near-interface oxygen vacancy in a-HfO$_2$/a-InGa$_3$Zn$_2$O$_8$, distance to interface 2 = 1.7 Å, in a-InGa$_3$Zn$_2$O$_8$, nearest neighbors 2 × Ga, 1 × In, 1 × Zn
functional: HSE06
remark: one site in one model
net spin magnetic moment in charge state +1: 1 Bohr magnetons
shortest Ga-In distance across the vacancy in charge state +1: 3.20 Å
largest atomic Hirshfeld spin population, on In, charge state +1: 0.33 Bohr magnetons

gas-phase dissociative ionization e⁻ + BMe(NMe3) → B(NMe3) + CH3⁺ + 2 e⁻
functional: ωB97M-V//ωB97X-D3(BJ)
remark: not checked against measurements
E$_{th}$ (thermochemical, 0 K): 13.39 eV

clean Ge(001)-2×1 with −1.5% in-plane biaxial strain, reaction GeH4(g) → GeH3* + H* (dissociative adsorption) at the two atoms of one dimer (bare Ge and bare Ge), surface supercell of 2.48 nm²
functional: transition-state theory on RPBE//r²SCAN+rVV10
remark: r2SCAN+rVV10 missed its lab check on barriers
log10 of the rate in s⁻¹ per unoccupied site for gas-phase reactant at 1 Torr crossing the barrier at 300 °C: -4.2
log10 of the rate in s⁻¹ per unoccupied site for gas-phase reactant at 1 Torr crossing the barrier at 400 °C: -3.1
log10 of the rate in s⁻¹ per unoccupied site for gas-phase reactant at 1 Torr crossing the barrier at 500 °C: -2.3

amorphous In-Ga-Zn-O (In:Ga:Zn = 1:3:2), Zn atom (with a share of the trapped electrons; neighbours O at 1.94 and 1.98 Å; nearest metal Ga at 2.43 Å; 1.22 Å from the defect) at an O vacancy holding one H (charge -1; as H on metal; the missing O was bonded to 2 Ga and 1 Zn; nearest metals Zn at 1.2 Å, Ga at 1.8 Å, Ga at 2.2 Å, Zn at 3.1 Å and Zn at 3.6 Å)
functional: HSE06 on r²SCAN geometries
remark: such values missed their lab check; a learned potential made the glass; metals trap two of the electrons, and in HSE06 such forms are almost never as stable as charge +1; includes a lasting rearrangement of the glass
⁶⁷Zn NMR quadrupolar coupling parameter C_Q: 45.9 MHz
asymmetry parameter η of the electric field gradient tensor: 0.27

cubic boron nitride, iron interstitial (Fe$_{i}$), defect charge +2, concentration 1e20 cm⁻³, carrier-phonon scattering not included
functional: r²SCAN + T-matrix and Boltzmann transport
remark: this method missed its lab check on dopants that give free carriers; the defect's scattering is probably a little low; rough, as a distortion around the defect is nearly unstable
κ$_L$ reduction at 300 K: 75 %
excess thermal resistivity at 300 K: 3.7 m K/kW

clean (110) facet of Mo, reaction MoO2Cl2 → MoO2Cl* + Cl* at a full inhibitor layer of butylamine (bound by BuNH2 → C4H10N* + ½ H2; 5.9 per nm²), less one molecule per cell,, supercell area of 1.54 nm²
functional: optB88-vdW//r²SCAN+rVV10
remark: not checked against measurements; the inhibitors move aside, over an unknown barrier
ΔE$_{rxn}$ (separated reactants → adsorbed products): -3.48 eV

gas-phase ion-pair formation e⁻ + Cu(allyl) → Cu⁻ + allyl⁺ + e⁻
functional: r²SCAN-D4//ωB97X-D3(BJ)
remark: not checked against measurements
E$_{th}$ (thermochemical, 0 K): 8.85 eV

the gas-phase dissociative ionization e⁻ + LuI3 → LuI2⁺ + I + 2 e⁻
functional: B2GP-PLYP-D3(BJ)//ωB97X-D3(BJ)
remark: not checked against measurements
E$_{th}$ (thermochemical, 0 K): 10.60 eV

Ag(100) surface carrying 6.0 adsorbed bromine atoms per nm², with no termination before adsorption, reaction HBr(g) → Br(surface) + 1/2 H2(g), cell area 1.33 nm²
functional: rev-vdW-DF2//r²SCAN+rVV10
remark: r2SCAN+rVV10 missed its lab check
average reaction energy from zero to this coverage: -1.25 eV

aqueous acid–base equilibrium [Cu(C$_6$H$_4$O$_2$)(H$_2$O)$_2$] ⇌ H⁺ + [Cu(C$_6$H$_4$O$_2$)(OH)(H$_2$O)]⁻, ligand, in any protonation state: catecholate
functional: ωB97M-V/SMD//B3LYP-D4 with no outer waters and a literature proton hydration energy
remark: this method missed its lab check; the method's mean absolute error on like measurements is 4.1 log units; a ligand is largely a radical, so the oxidation state is only formal
acidity constant pK_a at 25 °C: 3.9
standard Gibbs energy of reaction (Δ$_r$G°) at 25 °C: 22.5 kJ/mol

gas-phase ion-pair formation e⁻ + tBuCHO → (CH3)3CCO⁺ + H⁻ + e⁻, parent molecule: 2,2-dimethylpropanal
functional: CCSD(T)//ωB97X-D3(BJ)
remark: not checked against measurements
E$_{th}$ (thermochemical, 0 K): 9.49 eV

Co at the Mo/β-Si$_3$N$_4$ coincidence phase boundary, (110) plane of Mo against (0001) plane of β-Si$_3$N$_4$, interfacial solute density of one atom per 1.05 nm², 15:2 surface cells in coincidence at 19.5°, Si$_3$N$_4$ side strained by 3.6% and 1.5%
functional: r2SCAN
remark: not checked against measurements; an idealized interface, with no sites tried inside the Si3N4
segregation energy at the most stable site, relative to a substitutional site in bulk Mo (negative = favorable segregation): -1.20 eV